| crystal | space group | system | functional | remark | result |
|---|---|---|---|---|---|
| an isolated pair of neutral Ca and V atoms | - | lowest electronic state found, spin-unrestricted | scalar-relativistic MP2 | unlike r2SCAN's | net number of unpaired spins (1.3 Å apart) 1; net number of unpaired spins (1.5 Å apart) 1 |
| amorphous In-Ga-Zn-O (In:Ga:Zn = 2:2:1) | - | In atom (bonded to 5 O; 2.66 Å from the defect) at interstitial H (charge -1; as a hydroxyl; nearest metals Zn at 2.5 Å, Ga at 2.5 Å, In at 2.7 Å, Ga at 2.8 Å and Ga at 2.8 Å) | r2SCAN | such values missed their lab check, which had only other elements; a learned potential made the glass; metals trap two of the electrons, and in HSE06 such forms are almost never as stable as charge +1 | quadrupole coupling C_Q of ¹¹⁵In 264 MHz; field-gradient asymmetry η 0.66 |
| the reaction C2H2* → 2 CH* on Rh(111) precovered with 11.9 O per nm² | - | 1.01 nm² cell | rev-vdW-DF2 | the layer rearranges into a higher form than its reference, and a lower one may exist | C-C distance in the transition state (breaking bond) 1.87 Å; magnitude of the transition state's imaginary frequency (rigid slab) 580 cm-1; net Bader charge on the adsorbate in the transition state -0.30 e; zero-point correction to the forward barrier -0.08 eV |
| surface reaction IrCl(CO)3(ads) + SiI3(ads) → Ir(CO)3(ads) + SiClI3(ads) on Si-terminated IrSi(011) (lattice parameters b < a < c) | - | - | RPBE//rev-vdW-DF2 | this method puts whole depositions too far uphill | reaction energy (each species adsorbed separately) 0.86 eV |
| (0001)-cut slab of B4 (wurtzite, P63mc) AlN with 10 cationic layers and vacuum on both sides | - | 2×2 cell, with 1 × (N³⁻ added on the positive face and N³⁻ taken off on the negative face) per 33 Å² cell | r2SCAN+rVV10 | not checked against measurements | mean bond length in cation layer 7 (counted from the polarization's positive face) 1.887 Å; mean bond length in cation layer 8 (counted from the polarization's positive face) 1.887 Å; mean bond length in cation layer 9 (counted from the polarization's positive face) 1.882 Å; mean bond length in cation layer 10 (counted from the polarization's positive face) 1.817 Å |
| gaseous GeCl3(SMe)⁺ | - | doublet, cation of: trichloro(methanethiolato)germane | ωB97X-D3(BJ) | - | Hirshfeld charge on the Ge atom 0.45 e; least positive Hirshfeld charge on one Cl atom -0.01 e; most positive Hirshfeld charge on one Cl atom 0.00 e; Hirshfeld charge on the methanethiolato ligand 0.58 e; Hirshfeld spin population on the Ge atom 0.03; lowest Hirshfeld spin population on one Cl atom 0.00 |
| amorphous In-Ga-Zn-O (In:Ga:Zn = 3:2:1) | - | Ga atom (bonded to 4 O; 3.95 Å from the defect) at an O vacancy holding two H (charge 0; as two H on metals; the missing O was bonded to 2 In, 1 Ga and 1 Zn; nearest metals Zn at 1.9 Å, Ga at 2.1 Å, In at 2.5 Å, In at 3.1 Å and In at 3.6 Å) | r2SCAN | such values missed their lab check; a learned potential made the glass; the sign means little, as η is near 1 | quadrupole coupling C_Q of ⁷¹Ga 8.4 MHz; field-gradient asymmetry η 0.96 |
| a single Ta adatom on Ru(0001), with a full layer of H in fcc hollows | - | - | rev-vdW-DF2 | the same calculation in r2SCAN+rVV10 missed its lab check on metal adatoms; the adatom is metastable, as it's lower once it enters or rearranges the surface | adsorption energy from the free atom (negative if bound) -5.964 eV |
| Al(110) slab, initially bare, with F surface coverage of 2.2 atoms per square nanometre | - | in-plane supercell area: 0.90 nm2 | rev-vdW-DF2//r2SCAN+rVV10 | r2SCAN+rVV10 missed its lab check on level shifts | work function 5.24 eV; change in work function from the unmodified surface 0.98 eV |
| amorphous InGaZnO4 quenched at 3 K/ps | - | O atom (bonded to 1 In and 3 Zn; 2.98 Å from the defect) at an O vacancy (charge +2; the missing O was bonded to 1 In, 1 Ga and 1 Zn; nearest metals Zn at 2.3 Å, Zn at 2.8 Å, Ga at 3.0 Å, Ga at 3.0 Å and In at 3.2 Å) | LAK on r2SCAN geometries | such values missed their lab check; a learned potential made the glass | quadrupole coupling C_Q of ¹⁷O -2.87 MHz |
| SrPt2As2 | P21/c, No. 14 | r2SCAN-relaxed structure, b < c < a | PBEsol + Boltzmann transport with a constant mean free path | not checked against measurements | transverse orbital magnetoresistance Δρ/ρ (averaged over three axes, with field times mean free path at 100 T nm) 5.4 %; transverse orbital magnetoresistance Δρ/ρ (averaged over three axes, with field times mean free path at 1000 T nm) 100 %; longitudinal orbital magnetoresistance Δρ/ρ (averaged over three axes, with field times mean free path at 100 T nm) 3.0 %; longitudinal orbital magnetoresistance Δρ/ρ (averaged over three axes, with field times mean free path at 1000 T nm) 38 % |
| Si (silicon) | - | Se substitutional paired with an O interstitial defect, charge 0, Cs symmetry, local vibrational mode: the 2nd highest of 2, mostly of atoms other than the defect's O | r2SCAN | - | share of the mode's kinetic energy (on a Si 1.63 Å from the defect's O) 0.46; share of the mode's kinetic energy (on a Si 1.61 Å from the defect's O) 0.43; share of the mode's kinetic energy (on the defect's O) 0.09 |
| a free-standing (111) film of 8 cation layers cut from polar orthorhombic (Pca21) ZrO2 | - | polar axis c, with 1 × (OH⁻ added on the positive face and H⁺ added on the negative face) per 46 Å² cell | r2SCAN+rVV10 | the same calculation in HSE06 missed its lab check; sensitive to the arrangement of H; the k-mesh can miss a band edge | ionisation energy (from the bulk band edge, polarization's positive face) 6.93 eV; ionisation energy (from the bulk band edge, polarization's negative face) 6.38 eV |
| baddeleyite-type hafnia | - | B interstitial defect, charge +1, C1 symmetry, local vibrational mode: the highest of 2 | r2SCAN | its lab check passed, but had no case like this | harmonic wavenumber 1063 cm-1; harmonic wavenumber (¹⁰B in place of ¹¹B at the defect's B) 1098 cm-1; harmonic wavenumber (¹⁸O in place of ¹⁶O at an O 1.41 Å from the defect's B) 1050 cm-1 |
| IrAl | Pm-3m, No. 221 | free-standing [110] NW (diameter 0.8 nm), 16-atom Al8Ir8 repeat unit | PBEsol on rescaled r2SCAN geometries | this method missed its lab check on elements' work functions | work function 4.52 eV |
| the reaction CH3NH* → CH3* + NH* on Co/Si-terminated CoSi(100) | - | - | harmonic transition-state theory on rev-vdW-DF2 | this method missed its lab check on barriers | log10 of the forward rate constant in s⁻¹ (200 °C) -5.2; log10 of the forward rate constant in s⁻¹ (300 °C) -1.9; log10 of the forward rate constant in s⁻¹ (400 °C) 0.4; log10 of the backward rate constant in s⁻¹ (300 °C, per site at unit coverages) -1.2 |